Computed values

wurtzite AlN [P6_3mc, hexagonal], H interstitial (H_i), charge 0, spin 1/2, about C3v symmetry, nucleus: Al with 4 N at 1.88 to 1.90 Å, 3.96 Å from the atom with the most spin, mean of 3 alike by r2SCAN on HSE06 geometries (remark: this charge is never the stable one) → ²⁷Al quadrupolar coupling constant 1.75 MHz, spin density integrated over the atom's Voronoi cell 0.012 electrons